1. NaTl2TaS4 (No. 31): r2SCAN+rVV10 monolayer ionization potential 5.41 eV, electron affinity of the monolayer 2.50 eV, vertical distance between the top and bottom atoms of a layer 6.40 Å, repeat distance per layer in the bulk 9.31 Å, shortest distance between atoms in adjacent layers 3.35 Å